With r2SCAN, we obtain for the (01-12) surface of Ti8Al4CN3 (P-3m1) a workfunction of 3.84 eV. Calculations on the (001) surface of LiCaZn intermetallic (C2/m) with r2SCAN yield an E_surf of 0.59 J/m². Calculations on silver magnesium aluminum selenide (AgMg2AlSe4) (I-42m) with Boltzmann equation in r2SCAN+rVV10 yield a Wigner coherence term as a fraction of the total lattice thermal conductivity at room temperature (r2SCAN, Boltzmann transport) of 3.88 %, an anisotropy factor κ_lat(max)/κ_lat(min) at room temperature from the BTE with the r2SCAN meta-GGA of 1.06, a minimum over directions of the lattice thermal conductivity κ_l at room temperature from r2SCAN Boltzmann transport of 2.50 W/(m K), an average frequency-normalised phonon linewidth at room temperature (Boltzmann transport, r2SCAN) of 2.00 % and an average lattice thermal conductivity at room temperature (r2SCAN+rVV10) of 2.6 W/(m K). Calculations on potassium erbium telluride (KErTe2) (R-3m) (temperature: 300, mass of: K, mass: 133.0) with Boltzmann equation in r2SCAN, with K's mass set to 133 yield an off-diagonal share of the phonon thermal conductivity at room temperature from r2SCAN Boltzmann transport with one atomic species assigned a different mass of 3.24 %, a Γ_4ph/Γ_total of heat-carrying phonons at room temperature (r2SCAN, BTE, mass of one element changed) of 12.1 %, a mean free path Λ_50 at which the normalized cumulative κ_lat reaches 0.5 (r²SCAN BTE, one element's mass modified, T = 300 K) of 14.8 nm, a BTE-calculated LTC along the a axis at room temperature using r2SCAN with one element assigned a different mass of 2.34 W/(m K), a b-axis lattice thermal conductivity at room temperature (BTE, r2SCAN) with the atomic mass of one element changed of 2.34 W/(m K) and a phonon thermal conductivity in the c direction at room temperature from the BTE with r2SCAN force constants and one element assigned a different mass of 1.45 W/(m K). Calculations on Fe6Ga intermetallic (R-3m) with r2SCAN, from the optical spectrum yield a free-carrier plasma energy of 5.45 eV. With HSE06, we obtain for sodium indium chloride (NaInCl3) (P-31m) a calculated E_g^dir of 3.99 eV and a calculated band gap including spin-orbit coupling of 3.99 eV. Calculations on ScZrPb intermetallic (P4/nmm) with r2SCAN, with independent particles yield a film extinction coefficient at 248 nm of 2.33 and a real part of the film's complex refractive index at 248 nm of 2.25. Calculations on Hg4In5Te (C2/m) with r2SCAN+rVV10 yield a lowest intraband plasma frequency over all polarization directions of 5.37 eV, a maximum plasma frequency over all directions of 6.56 eV, an intraband plasma frequency for a-axis polarisation of 6.56 eV, a plasma frequency along the b axis of 6.50 eV, a plasma energy along the c direction of 5.40 eV and an rms electron velocity at the Fermi level of 9.90 10⁵ m/s. With r2SCAN, we obtain for the (301) surface of Mn8Co intermetallic (I4/mmm) a workfunction of 4.44 eV. With strained cells' stresses (r2SCAN), we obtain for Al2SiTe (I-42d) a longitudinal modulus M passed to AMSET of 102 GPa. With derived from AMSET without the carriers' screening of phonons (r2SCAN's bands fitted to HSE06's, with spin-orbit coupling), and from the phonons' Boltzmann equation (r2SCAN+rVV10), we obtain for magnesium mercury cadmium sulfide (MgHg2CdS4) (I-42m) an n-type zT_max at 600 K with κ_lat extrapolated from 300 K of 0.283. With r2SCAN, we obtain for Cu2BeGeSe4 (I-4) an incompressibility of 72 GPa. With r2SCAN, we obtain for Y3As2Te (P-3m1) a twice the first moment of the Eliashberg function α²F(ω) in r2SCAN of 60 meV² and a logarithmic moment ω_log of the Eliashberg spectral function at the r2SCAN level of 17.6 meV. Calculations on GeSb4Se4 (P-3m1) with r2SCAN+D4, with independent particles yield a film extinction coefficient at 193 nm of 1.53 and a real part of the film's complex refractive index at 193 nm of 0.84. Calculations on Ta3W5 intermetallic (R-3m) with r2SCAN yield an incompressibility of 272 GPa. Calculations on Zr3Sn (Pm-3m) with r2SCAN yield an E_form of -0.39 eV atom⁻¹. Calculations on Ti2TaTl intermetallic (P4/mmm) with r2SCAN yield a shear modulus of 56 GPa and a modulus of elasticity of 144 GPa. Calculations on La4Pt2Bi (Cmcm) with r2SCAN+rVV10, for the best-conducting or the mean polarisation (remark: above a zero of ε1 at 0.35 eV that is too damped to count) yield a lowest plasmon energy for the electric field along the most conductive direction or averaged over directions of 11.98 eV. With r2SCAN, we obtain for ZnAlON (P3m1) an incompressibility of 181 GPa. Calculations on Mg4Se3S (R3m) (temperature: 300, mass of: Mg, mass: 87.6) with Boltzmann equation in r2SCAN+rVV10, with Mg's mass set to 87.6 yield an off-diagonal share of the phonon thermal conductivity at room temperature from r2SCAN Boltzmann transport with one atomic species assigned a different mass of 1.35 %, a Γ_4ph/Γ_total of heat-carrying phonons at room temperature (r2SCAN, BTE, mass of one element changed) of 13.3 %, a mean free path Λ_50 at which the normalized cumulative κ_lat reaches 0.5 (r²SCAN BTE, one element's mass modified, T = 300 K) of 83.7 nm, a BTE-calculated LTC along the a axis at room temperature using r2SCAN with one element assigned a different mass of 12.00 W/(m K), a b-axis lattice thermal conductivity at room temperature (BTE, r2SCAN) with the atomic mass of one element changed of 12.00 W/(m K) and a phonon thermal conductivity in the c direction at room temperature from the BTE with r2SCAN force constants and one element assigned a different mass of 9.96 W/(m K). With an independent-particle absorption spectrum (r2SCAN+U, shifted to HSE06's gap), we obtain for Ca2TiWO6 (P21/c) (gap: HSE06, wavelength: 470, thickness: 500) a calculated blueshift of the optical absorption onset from the electronic band gap of 0.64 eV, a refractive index at 470 nm of 2.03 and a double refraction for 470 nm light of 0.149. With r2SCAN, we obtain for Ba2BiH (P4/nmm) a shear modulus of 20 GPa and a modulus of elasticity of 50 GPa. Calculations on gold monosulfide (C2/m) with optB86b-vdW yield a density of 8.94 g/cm^3, an energy relative to competing phases of -61 meV/atom and a density of states at the Fermi level of 0.04 per eV per atom. With r2SCAN, we obtain for thallium niobium sulfide (Tl3NbS4) (I-43m) an incompressibility of 25 GPa.